Within DFT-PBEsol, FeCoNi (space group #44) (-1% axial strain in the [010] direction) is found to have a lattice constant a of 2.456 Å, a lattice constant b of 3.480 Å, a lattice constant c of 7.483 Å, a density of 9.009 g/cm³, a mean distance to the nearest neighbour of 2.456 Å and a shortest distance from Fe to its first shell of neighbours of 2.456 Å.